Simulation summary

Within DFT-PBEsol, magnesium at the indium position (MgIn) in ZnInGaO₄ (#160) (modeled as ordered, charge state q = -1) is found to have a distance between Mg and its 3 nearest O neighbours of 2.15 Å, a Mg–O bond-stretching stiffness for each of the 3 O atoms closest to Mg of 1.0 eV/Å², a d(Mg–O) for the 4th–6th nearest O atoms of 2.16 Å and a Mg–O stretching force constant for the 4th to 6th nearest O atoms of 0.9 eV/Å².